Q: What does optB88-vdW on rev-vdW-DF2 geometries give for an ordered monolayer of the sulfonic acid C12H26O3S (R-SO3H → RSO3* + ½ H2, R = dodecyl) on clean aluminum (111) surface (3.63 molecules per square nanometre, with 1 in the computational cell) (remark: not checked against measurements; noisy by about 0.05 eV)?
A: The substrate work function before coating is 4.23 eV.

Task: estimate the optB88-vdW on rev-vdW-DF2 geometries result for an ordered monolayer of the amine C10H6F17N (R-NH2 → RNH2*, R = 1H,1H,2H,2H-perfluorodecyl) on clean copper (100) surface (3.16 molecules per square nanometre, with 1 in the computational cell) (remark: not checked against measurements; noisy by about 0.05 eV).
Answer: substrate work function before coating 4.85 eV